Crystal  Symmetry  System  Method  Remark  Result
triclinic Cu2ZnSnS3Se  P1  Te substitutional on S (Te_{S}) (site 2 of 3), substitution level 1/12  MACE-MPA-0+D3(BJ) (machine-learned potential)  -  substitution energy 1.02 eV
NaLiSeO4  I-4  N substituting for O, 6.25% N  HSE06  -  theoretical width of the largest electronic gap close to EF 3.043 eV; theoretical HOMO-LUMO energy gap ΔEHL 3.043 eV; total spin moment ms of the cell 1 μB; largest single-site spin moment (m_max) 0.586 μB
Hf3Ru2Pd  -  (101) film, about 12 Å thick ({310} on the underlying cubic axes), with Os for the outermost Ru  PBEsol  -  mean nearest-neighbour (NN) spacing 2.690 Å; geometric thickness (center to center of the outermost atoms) 10.70 Å; distance from a substituted site to the nearest host atom in the film 2.567 Å
galena (PbS)  -  Bi substitutional on Pb (Bi_{Pb}), substitution level 1/16  r²SCAN  -  a 5.969 Å; mean distance between the dopant and its 6 nearest neighbours 2.902 Å; per-atom volume change ΔV/V0 -0.296 %
orthorhombic MgHg4STe4  Imm2  -  HSE06  -  theoretical bandgap 0.30 eV
ZrNbRuC  P-6m2  (11-20) surface, 6.2 Å film  r²SCAN  -  mean nearest-neighbour (NN) spacing 2.242 Å; height difference between the highest and lowest nuclei in the film 4.837 Å; closest atom–atom distance 2.048 Å
monoclinic Sc2Ge2Se5(010)  Cm  slab thickness = 10.9 Å  HISS  -  theoretical bandgap 2.43 eV
monoclinic LaFe4Al8  C2/m  Zn substitutional on Al (Zn_{Al}) (10-fold site), substitution level 1/16  PBEsol  -  a 10.09 Å; b 8.739 Å; c lattice constant 4.982 Å; mean distance between the dopant and its 10 nearest neighbours 2.662 Å; per-atom volume change ΔV/V0 -0.072 %
Ti5Nb  P2/m  -  r²SCAN  -  elastic Debye temperature θD 281.4 K
GdAu2In  Fm-3m  -  HSE06  -  electronic DOS in a window of about ±0.2 eV centered on the Fermi energy 0.332 states/eV per atom; spin polarization near the Fermi level -21.63 %; largest single-site spin moment (m_max) 7.110 μB
monoclinic Fe2TiO5  C2/c  Mn substitutional on Fe (Mn_{Fe}), substitution level 1/8  r²SCAN  -  substitution energy -0.94 eV
tetragonal YFeIrSi2  I-4m2  -  PBEsol  -  formation energy from the elements -0.96 eV/atom
triclinic MoOBr3Cl  P1  -  TM  doubtful: it includes the strain energy of another functional's geometry  formation energy from the elements -1.04 eV/atom
γ′-Ni3Al  Pm-3m  Pb substituting for Ni, 1 in 24  PBEsol  -  mean distance between the dopant and its 12 nearest neighbours 2.630 Å; per-atom volume change ΔV/V0 3.708 %
cubic ScHfCoCu  F-43m  -  BEEF-vdW  -  net magnetic moment μ 0.04 Bohr magnetons per atom
LaYBi  P4/nmm  (100) surface, 11.5 Å film  PBEsol  -  electronic DOS in a window of about ±0.2 eV centered on the Fermi energy 1.380 states/eV per atom
Bi4Ge3O12  I-43d  -  MS-PBEl  doubtful: it includes the strain energy of another functional's geometry  formation energy from the elements -1.39 eV/atom
monoclinic Mg2CdZnS4(010)  Cm  slab thickness = 6.0 Å  LDA  doubtful: it includes the strain energy of another functional's geometry  surface energy γ 0.69 J m-2
trigonal Ti10Ga6C  P-31m  Ta substitutional on Ti (Ta_{Ti}) (site 1 of 3), 3.33% Ta-doped  PBEsol  -  electronic DOS in a window of about ±0.4 eV centered on the Fermi energy 0.898 states/eV per atom
monoclinic Cu2Ag4Au2Al  Cm  -  HSE12  -  theoretical bandgap 0.00 eV
triclinic BaSc2Se4O12  P-1  neutral interstitial Sc (Sc_{i}), supercell size: 38 atoms  r²SCAN  -  total spin moment ms of the cell 1 μB; largest single-site spin moment (m_max) 0.170 μB
tetragonal CoPt5(110)  P4/mmm  slab thickness = 7.7 Å  r²SCAN  doubtful: it includes the strain energy of another functional's geometry  surface energy γ 2.05 J m-2
tetragonal NbSiSb(101)  P4/nmm  slab thickness = 13.3 Å  r²SCAN  -  mean nearest-neighbour (NN) spacing 2.682 Å; height difference between the highest and lowest nuclei in the film 12.61 Å; closest atom–atom distance 2.490 Å
trigonal NaMgCuF6  P312  -  SevenNet-l3i5 (machine-learned potential)  -  average volume per atom 12.8 Å^3/atom
HfZr3P4  Pm-3m  neutral C interstitial, 32-atom cell  TASK  -  electronic DOS in a window of about ±0.4 eV centered on the Fermi energy 0.384 states/eV per atom
trigonal In2Al4P5As  P3m1  -  PBEsol  -  theoretical width of the largest electronic gap close to EF 1.299 eV; theoretical HOMO-LUMO energy gap ΔEHL 1.299 eV
tetragonal MoCr4(100)  I4/m  slab thickness = 12.9 Å  PBEsol  -  work function φ 4.46 eV
MgScZr  -  (100) surface slab, approx. thickness 8 Å, Cd instead of the outermost Mg  PBEsol  -  work function φ 3.38 eV
monoclinic Nb10C7  C2/m  -  PBEsol  -  electronic DOS in a window of about ±0.4 eV centered on the Fermi energy 0.441 states/eV per atom
monoclinic ordered ZnS0.125Se0.875  Cm  neutral S-on-Se antisite defect (S_{Se}) (site 5 of 5), relative to the pure elements, supercell of 32 atoms  r²SCAN+SOC  doubtful: it includes the strain energy of another functional's geometry  formation energy E_f -0.26 eV
orthorhombic WRu2Pt  Cmcm  -  HSE06  -  average volume per atom 14.1 Å^3/atom
bismoclite (BiOCl)  -  isolated sheet, 2-layer  LDA  -  directional harmonic mean hole mass ⟨1/mh*⟩⁻¹ 0.752 m₀